## rhombohedral CdHg₂Zn₂Se₅ (cadmium mercury zinc selenide) (No. 160)
MACE-MPA-0+D3(BJ) (machine-learned potential) results
E_form: -0.44 eV per atom